{"compound": "Be2GeP4Sn", "space_group": "I-4", "method": "DFT-PBEsol", "reciprocal of the direction-averaged inverse hole effective mass [m₀]": 0.238, "polycrystalline shear modulus in the Voigt-Reuss-Hill approximation [GPa]": 56.68, "E_Hill [GPa]": 138.7, "C11 [GPa]": 138.6, "C12 [GPa]": 56.72}
{"compound": "Na2LaYTe2S2", "space_group": "P2/m", "method": "DFT-PBEsol", "remark": "doubtful", "reciprocal of the direction-averaged inverse hole effective mass [m₀]": 0.507}
{"compound": "Be2SeTe3Zn2", "space_group": "Pm", "method": "DFT-PBEsol", "reciprocal of the direction-averaged inverse hole effective mass [m₀]": 0.323, "polycrystalline shear modulus in the Voigt-Reuss-Hill approximation [GPa]": 31.80, "E_Hill [GPa]": 80.64, "highest Γ-point phonon frequency of the simulation cell [cm⁻¹]": 492.3, "enthalpy of mixing ΔH_mix from the Pmc21 end members BeZnTe2 and BeZnSe2 [meV per atom]": 27.64, "isotropic Poisson ratio (VRH)": 0.268}
{"compound": "Ga2Al3As3Sb2", "space_group": "I-4m2", "method": "DFT-PBEsol", "reciprocal of the direction-averaged inverse hole effective mass [m₀]": 0.140, "polycrystalline shear modulus in the Voigt-Reuss-Hill approximation [GPa]": 34.69, "E_Hill [GPa]": 87.75, "C11 [GPa]": 115.2, "C12 [GPa]": 24.83}
{"compound": "Hf2S3Se3Zr", "space_group": "Cm", "method": "rMS-RPBEl", "reciprocal of the direction-averaged inverse hole effective mass [m₀]": 0.670}
{"compound": "Sr6TeSe2I6", "space_group": "C2/m", "method": "rMS-RPBEl", "reciprocal of the direction-averaged inverse hole effective mass [m₀]": 0.899}
{"compound": "AlGa2In2N5", "space_group": "C2", "method": "DFT-r2SCAN", "reciprocal of the direction-averaged inverse hole effective mass [m₀]": 0.376}
{"compound": "Al4As2GaN3", "space_group": "P1", "method": "DFT-r2SCAN", "remark": "doubtful", "reciprocal of the direction-averaged inverse hole effective mass [m₀]": 1.494}
{"compound": "Al3In2P3Sb2", "space_group": "R3m", "method": "DFT-HSE06", "remark": "doubtful: the gap is so narrow that the bands may be inverted", "reciprocal of the direction-averaged inverse hole effective mass [m₀]": 0.210}
{"compound": "AsAuO4", "space_group": "C2/c", "method": "DFT-PBEsol", "remark": "doubtful: it relaxed to a cell whose proportions differ from the given one's by over 8%", "reciprocal of the direction-averaged inverse hole effective mass [m₀]": 2.083, "polycrystalline shear modulus in the Voigt-Reuss-Hill approximation [GPa]": 12.82, "E_Hill [GPa]": 32.97, "isotropic Poisson ratio (VRH)": 0.286, "isotropic aggregate V_P [km/s]": 2.690, "aggregate shear-wave velocity V_S [km/s]": 1.474}
{"compound": "As2Ba4S", "space_group": "Fd-3m", "method": "PBEsol+D3(BJ)", "reciprocal of the direction-averaged inverse hole effective mass [m₀]": 1.272}
{"compound": "PbSSeSn", "space_group": "P21/m", "method": "DFT-r2SCAN", "remark": "doubtful", "reciprocal of the direction-averaged inverse hole effective mass [m₀]": 0.151}
{"compound": "AgGaSSe", "space_group": "Pc", "method": "PBEsol+D3", "reciprocal of the direction-averaged inverse hole effective mass [m₀]": 0.282}
{"compound": "AgBaLuS3", "space_group": "Cmcm", "method": "DFT-PBEsol", "reciprocal of the direction-averaged inverse hole effective mass [m₀]": 0.519, "optical transition energy (median) [eV]": 5.157}
{"compound": "Ge2Se8SiSn", "space_group": "C2", "method": "BEEF-vdW", "remark": "doubtful", "reciprocal of the direction-averaged inverse hole effective mass [m₀]": 0.623}
{"compound": "GeO3Sn", "space_group": "P21/c", "system": "sheet, 2 layers", "method": "r2SCAN+rVV10", "reciprocal of the direction-averaged inverse hole effective mass [m₀]": 1.069}